First-principles data

formula & space group & system & method & result & expt. \\
\hline
wurtzite CdS & P63mc & - & DFT-PBEsol & lattice constant a 4.118 Å; lattice constant c 6.703 Å; density 4.874 g/cm³; mean distance to the nearest neighbour 2.518 Å & a = 4.135, c = 6.749 Å (wurtzite, from (10-10) surface unit mesh, LEED intensity analysis), density 4.83 g/cm³ (wurtzite) \\
iron aluminum titanium oxide (FeAlTiO$_{5}$) & #36 & - & PBE+U & lattice constant a 3.741 Å; lattice constant b 9.759 Å; lattice constant c 9.745 Å & - \\
tin hafnium oxide (SnHfO$_{3}$) & #148 & - & r2SCAN+rVV10 & lattice constant a 5.365 Å; density 6.801 g/cm³; mean distance to the nearest neighbour 2.086 Å; shortest distance from Sn to its first shell of neighbours 2.156 Å; longest distance from Sn to its first shell of neighbours 2.156 Å & - \\
barium vanadium oxide (BaV$_{3}$O$_{7}$) & #59 & - & PBE+U & lattice constant a 5.386 Å; lattice constant b 10.62 Å; lattice constant c 6.034 Å & - \\
Ba2ZrTiO6 & Pmm2 & - & DFT-PBE & lattice constant a 4.143 Å; lattice constant b 8.186 Å; lattice constant c 4.223 Å; density 5.910 g/cm³; mean distance to the nearest neighbour 2.154 Å & - \\
ordered SnS$_{0.75}$Se$_{1.25}$ & #8 & - & PBE+D3(BJ) & lattice constant a 24.66 Å; lattice constant b 3.779 Å; lattice constant c 6.532 Å; density 5.454 g/cm³; mean distance to the nearest neighbour 2.648 Å; β of the conventional cell 105.0 ° & - \\
AgVAs2O7 & P-1 & - & PBE+U & lattice constant a 6.781 Å; lattice constant b 6.792 Å; lattice constant c 7.105 Å & - \\
strontium titanium ruthenium oxide (Sr$_{2}$TiRuO$_{6}$) & #87 & (001) in-plane biaxial strain of -1.6% & DFT-PBEsol & lattice constant a 5.414 Å; lattice constant c 7.884 Å; density 6.039 g/cm³; mean distance to the nearest neighbour 2.066 Å; strain normal to the (001) plane 1.237 % & - \\
Sc3InN4 & R-3m & at 5 GPa & DFT-PBEsol & lattice constant a 3.183 Å; lattice constant c 30.84 Å; density 5.628 g/cm³; mean distance to the nearest neighbour 2.229 Å; shortest distance from Sc to its first shell of neighbours 2.209 Å; longest distance from Sc to its first shell of neighbours 2.239 Å & - \\
Mn2PtNi5 & Pmmm & +1% uniaxial strain along [100] & DFT-PBEsol & lattice constant a 3.612 Å; lattice constant b 3.579 Å; lattice constant c 7.100 Å; density 10.83 g/cm³; mean distance to the nearest neighbour 2.489 Å; shortest distance from Pt to its first shell of neighbours 2.542 Å & - \\
C$_{2}$N$_{2}$Nb$_{3}$V & #8 & +1% strain applied along the [001] axis & DFT-PBEsol & lattice constant a 7.493 Å; lattice constant b 2.938 Å; lattice constant c 7.658 Å; density 7.554 g/cm³; mean distance to the nearest neighbour 2.150 Å; shortest distance from C to its first shell of neighbours 2.146 Å & - \\
ordered Zr$_{0.5}$Ti$_{0.5}$Si$_{2}$ & #22 & +0.8% strain applied along the [010] axis & DFT-PBE & lattice constant a 4.967 Å; lattice constant b 8.580 Å; lattice constant c 8.791 Å; density 4.458 g/cm³; mean distance to the nearest neighbour 2.607 Å; shortest distance from Ti to its first shell of neighbours 2.638 Å & - \\
KF & Fm-3m & +0.5% uniaxial strain along [111] & DFT-PBEsol & lattice constant a 5.313 Å; density 2.574 g/cm³; mean distance to the nearest neighbour 2.656 Å; shortest distance from F to its first shell of neighbours 2.656 Å; longest distance from F to its first shell of neighbours 2.656 Å; mean transverse strain -0.164 % & unstrained KF (Fm-3m): a = 5.347 Å (298 K); unstrained KF (cubic, Fm-3m): density 2.48 g/cm³ (298 K) \\
Y$_{2}$CrSn$_{8}$ intermetallic & #123 & - & DFT-PBE & lattice constant a 4.714 Å; lattice constant c 12.59 Å & - \\
Y$_{6}$FeCo$_{2}$Ni$_{15}$ intermetallic & #160 & - & DFT-PBE & lattice constant a 4.977 Å; lattice constant c 48.48 Å & - \\
CN$_{4}$Ti$_{5}$ & #12 & - & DFT-PBEsol & lattice constant a 9.909 Å; lattice constant b 2.986 Å; lattice constant c 7.318 Å; density 5.419 g/cm³; mean distance to the nearest neighbour 2.097 Å; β of the conventional cell 119.5 ° & - \\
LiInSn2O6 & Pmm2 & -1.5% biaxial strain in the (001) plane & DFT-PBEsol & lattice constant a 3.401 Å; lattice constant b 7.805 Å; lattice constant c 5.109 Å; density 5.573 g/cm³; mean distance to the nearest neighbour 1.991 Å; shortest distance from O to its first shell of neighbours 1.903 Å & - \\
HgZn7Te8 & Pm & +1.5% biaxial strain in the (010) plane & DFT-r2SCAN & lattice constant a 7.668 Å; lattice constant b 4.317 Å; lattice constant c 14.69 Å; density 5.822 g/cm³; mean distance to the nearest neighbour 2.672 Å; shortest distance from Zn to its first shell of neighbours 2.640 Å & - \\
MoSn$_{2}$ intermetallic & #180 & - & DFT-PBEsol & lattice constant a 5.178 Å; lattice constant c 7.412 Å; density 9.649 g/cm³; mean distance to the nearest neighbour 2.881 Å; shortest distance from Sn to its first shell of neighbours 2.881 Å; longest distance from Sn to its first shell of neighbours 3.038 Å & - \\
indium gallium aluminum phosphide (In$_{2}$GaAlP$_{4}$) & #160 & - & DFT-r2SCAN & lattice constant a 4.017 Å; lattice constant c 39.47 Å; density 4.067 g/cm³; mean distance to the nearest neighbour 2.422 Å; shortest distance from Al to its first shell of neighbours 2.367 Å; longest distance from Al to its first shell of neighbours 2.426 Å & - \\
NiAs-type nickel monosulfide & - & (11-20) in-plane biaxial strain of +2.4% & DFT-PBEsol & lattice constant a 3.442 Å; lattice constant c 5.200 Å; density 5.814 g/cm³; mean distance to the nearest neighbour 2.329 Å; shortest distance from S to its first shell of neighbours 2.329 Å; longest distance from S to its first shell of neighbours 2.397 Å & unstrained NiS (NiAs type, P63/mmc): density 5.5 g/cm³; unstrained NiS (hexagonal, P63/mmc): a = 9.616 Å \\
InGa3Al2N6 & P-4m2 & -0.75% biaxial strain in the (110) plane & DFT-PBE & lattice constant a 3.237 Å; lattice constant c 13.66 Å; density 5.358 g/cm³; mean distance to the nearest neighbour 1.956 Å; shortest distance from In to its first shell of neighbours 2.139 Å; longest distance from In to its first shell of neighbours 2.139 Å & - \\
ordered In$_{0.375}$Al$_{0.625}$N & #156 & - & DFT-r2SCAN & lattice constant a 3.258 Å; lattice constant c 21.36 Å; density 5.001 g/cm³; mean distance to the nearest neighbour 1.937 Å & - \\
ordered Hg$_{0.25}$Zn$_{0.75}$S & #6 & - & DFT-r2SCAN & lattice constant a 6.408 Å; lattice constant b 3.875 Å; lattice constant c 6.777 Å; density 5.180 g/cm³; mean distance to the nearest neighbour 2.356 Å; β of the conventional cell 90.13 ° & - \\